| Crystal | Case | Method | Remark | Work function of the bare surface [eV] |
|---|---|---|---|---|
| clean Ni(111) single-crystal surface | ordered monolayer of the carboxylic acid C7H5F9O2 (R-COOH → RCOO* + ½ H2, R = 1H,1H,2H,2H-perfluorohexyl), 2.75 molecules/nm², 1 per cell | optB88-vdW on rev-vdW-DF2 geometries | not checked against measurements; noisy by about 0.05 eV | 5.38 |
| clean Al(111) single-crystal surface | ordered monolayer of the alcohol C12H26O (R-OH → RO* + ½ H2, R = dodecyl), 4.15 molecules/nm², 2 per cell | BEEF-vdW on rev-vdW-DF2 geometries | not checked against measurements | 4.27 |
| clean Ag(111) single-crystal surface | ordered monolayer of the amine C18H39N (R-NH2 → RNH2*, R = octadecyl), 5.56 molecules/nm², 2 per cell | rev-vdW-DF2 | not checked against measurements | 4.77 |
| clean Nb(110) single-crystal surface | ordered monolayer of the carboxylic acid C11H5F17O2 (R-COOH → RCOO* + ½ H2, R = 1H,1H,2H,2H-perfluorodecyl), 3.72 molecules/nm², 2 per cell | BEEF-vdW on rev-vdW-DF2 geometries | not checked against measurements | 4.67 |
| bare RuAl(110) | ordered monolayer of the carboxylic acid C5H10O2 (R-COOH → RCOO* + ½ H2, R = butyl), 3.99 molecules per nm², 1 per cell | optB88-vdW on rev-vdW-DF2 geometries | not checked against measurements; r2SCAN+rVV10's magnetism here may be an artefact; noisy by about 0.05 eV | 4.91 |
| clean Ta(110) single-crystal surface | ordered monolayer of the phosphonic acid C11H25O4P (R-PO(OH)2 → RPO3H* + ½ H2, R = 11-hydroxyundecyl), 4.35 molecules/nm², 1 per cell | optB88-vdW on rev-vdW-DF2 geometries | not checked against measurements; noisy by about 0.05 eV | 4.99 |
| bare Au(111) | ordered monolayer of the sulfonic acid C8H18O3S (R-SO3H → RSO3* + ½ H2, R = octyl), 3.43 molecules per nm², 1 per cell | optB88-vdW on rev-vdW-DF2 geometries | not checked against measurements; noisy by about 0.05 eV; without the herringbone reconstruction | 5.48 |
| bare Pt(111) | ordered monolayer of the sulfonic acid C10H5F17O3S (R-SO3H → RSO3* + ½ H2, R = 1H,1H,2H,2H-perfluorodecyl), 3.75 molecules per nm², 1 per cell | optB88-vdW on rev-vdW-DF2 geometries | not checked against measurements; noisy by about 0.05 eV | 6.00 |
| clean Cu(110) single-crystal surface | ordered monolayer of the phosphonic acid C8H19O3P (R-PO(OH)2 → RPO3H* + ½ H2, R = octyl), 3.19 molecules/nm², 2 per cell | rev-vdW-DF2 | not checked against measurements | 4.73 |
| unmodified RuO2 (110) surface | ordered monolayer of the carboxylic acid C5H10O2 (R-COOH → RCOO* + H*, R = butyl, H* on a surface anion), 3.4 molecules/nm², 2 per cell | r²SCAN+rVV10 on rev-vdW-DF2 geometries | not checked against measurements; r2SCAN+rVV10's magnetism here may be an artefact | 5.62 |